{"compound": "wurtzite AlN", "space_group": "P63mc", "system": "Cr on Al's site, charge +2, spin 1/2, about Cs symmetry, nucleus: Cr with 4 N at 1.79 to 1.81 Å, part of the defect and with the most spin", "method": "r2SCAN on HSE06 geometries", "remark": "transition-metal guests' couplings missed their lab check; the orbital term is left out, and may be large; in a test radical the isotropic part was over 25% off the all-electron value", "axial ⁵³Cr hyperfine coupling b (A∥ = a + 2b) [MHz]": 22.2}